Calculated properties

According to DFT-r2SCAN, Ta3Ti3WIr5 in No. 35 (1:1 superlattice) has a theoretical density of 16.33 g cm⁻³, a mean nearest-neighbour (NN) spacing of 2.656 Å, an a-axis lattice constant of 4.243 Å, a cell parameter along the b axis of 12.77 Å, a lattice parameter c of 6.872 Å and an average distance from Ti to its 14 nearest neighbors of 2.864 Å.

At the DFT-r2SCAN level, TaCoPtAl in No. 51 shows a theoretical density of 13.42 g cm⁻³, a mean nearest-neighbour (NN) spacing of 2.597 Å, an a-axis lattice constant of 5.578 Å, a cell parameter along the b axis of 3.648 Å, a lattice parameter c of 5.618 Å and an average distance from Ta to its 12 nearest neighbors of 2.738 Å.

At the AM05 level, D03 Fe3Ga (remark: doubtful: it includes the strain energy of another functional's geometry) shows a ΔE_f of -0.10 eV per atom.

According to HISS, NiPtGe4 in No. 18 (2:2 superlattice) has a theoretical bandgap of 0.00 eV.

At the DFT-r2SCAN level, CdPbZr6 in No. 129 (2:2 superlattice) shows a theoretical bandgap of 0.00 eV.

According to PET-OMat-S (machine-learned potential), Ti3Ge in Cmcm has a ΔE_f of -0.42 eV per atom.

At the HISS level, ordered Hf0.5Ti0.5V3 in No. 99 (1:1 superlattice) (remark: doubtful: it relaxed to a cell whose proportions differ from the given one's by over 8%) shows a V/N of 14.8 Å³ per atom.

At the EAM (force field) level, MoPt in Pmma shows a V/N of 16.0 Å³ per atom.